CdHgSb2S4Cl2 (Pmn2_1, no. 31) was studied in PBE, where its mean separation ⟨d⟩ between mercury and its 6 closest neighbors equals 2.850 Å.